Computed values

| Crystal | System | Method | Remark | Kinetic energy left in the outward centre-of-mass motion of SiCl3 once free of the surface, estimated for a recoil of 13.55 eV [eV] | Outward kinetic energy of escaped silicon (estimated, 14.3 eV recoil) [eV] | Outward kinetic energy of escaped silicon (estimated, 17.51 eV recoil) [eV] |
|---|---|---|---|---|---|---|
| (111)-oriented Si slab with one Si-H bond per top atom, to which 2.6 HCl per nm² is then added | recoil ejection of Si from the surface, kick along the outward normal to the Si atom and not to its ligands, which has 1 Si-Si and 3 Si-Cl bonds to the surface or its ligands and lies 0.82 Å below the highest atom, 1.15 nm² cell at 0 K | r2SCAN molecular dynamics | not checked against measurements | 0.89 | 0.01 | 4.10 |